First-principles data

r2SCAN meta-GGA predicts that interstitial Mg (Mg$_\text{i}$) diffusion in hexagonal MoP [No. 187] has a Bader charge of Mg (in the lowest state) of 1.54 e, a magnetic moment of Mg (in the lowest state) of 0 μB, a relaxation volume (in the lowest state) of 16.9 Å³, a shortest Mg-P distance (in the lowest state) of 2.17 Å and a shortest Mg-Mo distance (in the lowest state) of 2.53 Å. r2SCAN meta-GGA gives a B–Mg defect pair (B$_\text{C}$–Mg$_\text{Si}$) in 4H-SiC (4H polytype, charge -1, on the C site with 4 Si at 1.89 Å and the Si site with 4 C at 1.89 to 1.90 Å, atom: Mg with 3 C at 2.05 to 2.06 Å and 1 B at 2.31 Å, part of the defect) a Bader charge of Mg (ground state) of 1.54 e. r2SCAN meta-GGA gives a Mg–S defect pair (Mg$_\text{Ga}$–S$_\text{O}$) in monoclinic Ga$_2$O$_3$ (charge +1, on the Ga site with 6 O at 1.94 to 2.07 Å and the O site with 3 Ga at 1.84 to 1.94 Å, atom: Mg with 5 O at 1.97 to 2.11 Å and 1 S at 2.68 Å, part of the defect) a Bader charge of Mg (ground state) of 1.68 e. r2SCAN meta-GGA predicts that Mg on Mo's site in Mo3Al [Pm-3n] has a Bader charge of Mg of 1.57 e, a magnetic moment of Mg of 0 μB, a relaxation volume of 3.3 Å³, a shortest Mg-Mo distance of 2.56 Å and a shortest Mg-Al distance of 2.75 Å. r2SCAN meta-GGA gives Mg migration by the interstitial mechanism in NbB2 [P6/mmm] a Bader charge of Mg (at the transition state) of 1.54 e, a magnetic moment of Mg (at the transition state) of 0 μB, a relaxation volume (at the transition state) of 21.2 Å³, a shortest Mg-B distance (at the transition state) of 1.97 Å and a shortest Mg-Nb distance (at the transition state) of 2.19 Å. r2SCAN meta-GGA gives B on Mg's site next to a vacancy of O in MgO [Fm-3m] (charge +1, atom: Mg with 5 O at 2.01 to 2.15 Å and 1 B at 2.37 Å, 2.2 Å from the defect) a Bader charge of Mg (ground state) of 1.65 e and a change in the Bader charge of Mg (from the perfect crystal) of -0.02 e. r2SCAN meta-GGA gives vacancy-mediated Mg diffusion in hexagonal TaB$_2$ [No. 191] (on Ta's site, paired with a vacancy of Ta) (remark: a structure wasn't relaxed in its final electronic state) a Bader charge of Mg (at the transition state) of 1.70 e, a magnetic moment of Mg (at the transition state) of 0 μB, a relaxation volume (at the transition state) of 3.7 Å³, a shortest Mg-B distance (at the transition state) of 2.38 Å and a shortest Mg-Ta distance (at the transition state) of 3.05 Å. r2SCAN meta-GGA gives an extra Mg atom in hydrogenated amorphous carbon (a-C:H) with 36% H (charge 0, mean over cells) (remark: the glass is a bond-switching model) a Bader charge of Mg (at the start of migration) of 1.64 e, a net spin moment (at the start of migration) of 0.0 μB, a distance from Mg to its nearest atom (at the start of migration) of 1.93 Å and a strain energy of the glass (at the start of migration) of 2.21 eV. r2SCAN meta-GGA predicts that an As–Mg defect pair (As$_\text{Ga}$–Mg$_\text{Ga}$) in ZB GaAs (charge +1, atom: Mg with 4 As at 2.52 to 2.59 Å, part of the defect) has a Bader charge of Mg (ground state) of 1.53 e. r2SCAN meta-GGA gives a Mg-for-Al substitution (Mg$_\text{Al}$) in cubic AuAl$_2$ [No. 225] a Bader charge of Mg of 1.59 e, a magnetic moment of Mg of 0 μB, a relaxation volume of 4.6 Å³, a shortest Mg-Au distance of 2.67 Å and a shortest Mg-Al distance of 3.02 Å. r2SCAN meta-GGA predicts that Mg migration by the interstitial mechanism in HfN [Fm-3m] has a Bader charge of Mg (at the transition state) of 1.57 e, a magnetic moment of Mg (at the transition state) of 0 μB, a relaxation volume (at the transition state) of 20.9 Å³, a shortest Mg-N distance (at the transition state) of 1.86 Å and a shortest Mg-Hf distance (at the transition state) of 2.24 Å.